BAs [P63mc], (11-20) surface by r2SCAN => surface energy 1.46 J/m2
(001)-oriented GeHgS$_{4}$Zn surface [I$\bar{4}$] by r2SCAN+rVV10 => surface energy 0.52 J/m2